First-principles data

LAK on r2SCAN geometries gives an O atom (bonded to 1 In, 1 Ga and 2 Zn; 3.72 Å from the defect) at an O vacancy holding one H (charge -1; as H on metal; the missing O was bonded to 1 In, 1 Ga and 2 Zn; nearest metals Zn at 1.9 Å, Zn at 2.1 Å, In at 2.7 Å, Ga at 2.7 Å and Zn at 3.1 Å) in amorphous InGaZnO4 (remark: such values missed their lab check; a learned potential made the glass; metals trap two of the electrons, and in HSE06 such forms are almost never as stable as charge +1) a nuclear quadrupole coupling constant C_Q of ¹⁷O of 2.41 MHz.
r2SCAN+rVV10 predicts that the reaction PhCOOH → C7H5O2* + H* (by O-H scission, opening one of the surface's Si-O bonds; PhCOOH = benzoic acid) on amorphous SiO2 surface with an OH density of 4.1 nm⁻² (1.45 nm² cell) (remark: one patch of a glass that a learned potential made; the slab has a lower form) has a partial charge of the reacting Si atom at the transition state from Bader analysis of 3.35 e and a partial charge of the reacting H atom at the transition state from Bader analysis of 0.65 e.
r2SCAN on r2SCAN+rVV10 geometries gives a C atom (in C3H9Si; bonded to 3 H and Si; one of 3 alike) of reacted SiMe3Cl (split into C3H9Si (on O) and Cl (on Ru)) on (2×2)-O_hcp/Ru(0001) at θ_O = 0.25 (coverage 0.99 per nm²) (remark: other products may be lower) a C Bader charge (ground state) of -0.75 e, a final-state partial charge on C from Bader analysis, including the charge of the core hole of -1.42 e, an adsorbate's uptake of Bader electrons in response to core ionisation (overstates the charge transfer) of 0.30 and an initial-state ΔBE(C 1s) range across like atoms (max − min) of 0.06 eV.
r2SCAN on HSE06 geometries predicts that interstitial W (W_i) in monoclinic hafnium oxide (charge -1, spin 1/2, about C1 symmetry, nucleus: W with 5 O at 2.11 to 2.28 Å and 2 Hf at 2.55 to 2.58 Å, part of the defect and with the most spin) has a Voronoi spin population of the atom of 0.679 electrons.